DFT results

LDA gives Pb$_2$TaSnO$_6$ (space group P4/mmm, No. 123) (remark: doubtful: it includes the strain energy of another functional's geometry) a formation energy of -2.03 eV per atom.
PBEsol gives aluminium diboride (space group P6/mmm, No. 191) (+0.75% isotropic strain within the (10$\bar{1}$0) plane) a volume of 8.6 Å³ per atom.
PBE gives Mn3Ni9Ga4 (space group P4/mmm) (+0.8% biaxial strain in the (001) plane) a calculated band gap of 0.00 eV.
vdW-DF-cx gives scandium pyrosilicate (space group P2$_1$/m, No. 11) a calculated smallest direct gap of 4.595 eV.
PBE predicts that MgCdZnO$_3$ (space group Imm2, No. 44) (ε_[100] = +1.5%, uniaxial) (remark: without LO-TO splitting) has a highest zone-center phonon of 522 cm⁻¹.
WC predicts that CoPd$_3$Ni$_2$ (space group Amm2, No. 38) has a magnetic moment of 0.73 μB per atom.
SCAN predicts that K2NaGaAs2 (space group Ibam) (-3% biaxial strain in the (001) plane) (remark: doubtful) has a hole mass (harmonic mean over directions) of 0.489 m_e.
MACE-MPA-0 (machine-learned potential) predicts that Hf2Ta3V2C7 (space group R3m) (+2.4% biaxial strain in the (0001) plane) has a volume of 11.3 Å³ per atom.